compound; space group; theory; specific surface energy [J m-2]
Cu1 Ir1 Zr4(3 1 0) slab; I422; r²SCAN; 1.86